Compound, Theory, Remark, Reaction energy with each species adsorbed separately [eV]
the reaction CH2* + O* → CH* + OH* on Ru(10-11), r2SCAN+rVV10//rev-vdW-DF2, not checked against measurements, -0.41
Al(CH3)3Cl(a) → Al(CH3)3(a) + Cl(a) on the Mo(111) facet, rev-vdW-DF2, this method puts whole depositions too far uphill, -1.60